Hf2Rh2Cu2InAl (P-4m2); r2SCAN; states at the Fermi level per eV per atom of its element (Hf 5d): 0.94; states at the Fermi level per eV per atom of its element (Rh 4d): 0.45; states at the Fermi level per eV per atom of its element (Cu 3d): 0.21; states at the Fermi level per eV per atom of its element (In 5s): 0.023; states at the Fermi level per eV per atom of its element (In 5p): 0.40; states at the Fermi level per eV per atom of its element (Al 3p): 0.42
Ba₅Ga₂Ge (No. 140); r2SCAN; states at the Fermi level per eV per atom of its element (Ba 5d): 0.42; states at the Fermi level per eV per atom of its element (Ga 4s): 0.018; states at the Fermi level per eV per atom of its element (Ga 4p): 0.50; states at the Fermi level per eV per atom of its element (Ge 4s): 0.008; states at the Fermi level per eV per atom of its element (Ge 4p): 0.16
RhPtGe₂ (No. 31); r2SCAN; states at the Fermi level per eV per atom of its element (Rh 4d): 0.18; states at the Fermi level per eV per atom of its element (Pt 5d): 0.083; states at the Fermi level per eV per atom of its element (Ge 4s): 0.023; states at the Fermi level per eV per atom of its element (Ge 4p): 0.11
YAgZnAl (No. 216); r2SCAN; states at the Fermi level per eV per atom of its element (Y 4d): 0.48; states at the Fermi level per eV per atom of its element (Ag 4d): 0.036; states at the Fermi level per eV per atom of its element (Zn 3d): 0.007; states at the Fermi level per eV per atom of its element (Al 3p): 0.23
HfIrAuZn (I-4m2); r2SCAN; states at the Fermi level per eV per atom of its element (Hf 5d): 0.18; states at the Fermi level per eV per atom of its element (Ir 5d): 0.12; states at the Fermi level per eV per atom of its element (Au 5d): 0.073; states at the Fermi level per eV per atom of its element (Zn 3d): 0.003
Rh₅Ir₄Pt (No. 123); r2SCAN; states at the Fermi level per eV per atom of its element (Rh 4d): 1.10; states at the Fermi level per eV per atom of its element (Ir 5d): 1.02; states at the Fermi level per eV per atom of its element (Pt 5d): 0.82
RhIrPt₆ (No. 123); r2SCAN; states at the Fermi level per eV per atom of its element (Rh 4d): 2.01; states at the Fermi level per eV per atom of its element (Ir 5d): 1.89; states at the Fermi level per eV per atom of its element (Pt 5d): 1.41
CaLaB₁₂ (No. 225); r2SCAN; states at the Fermi level per eV per atom of its element (Ca 3d): 0.093; states at the Fermi level per eV per atom of its element (La 5d): 0.30; states at the Fermi level per eV per atom of its element (La 4f): 0.096; states at the Fermi level per eV per atom of its element (B 2p): 0.042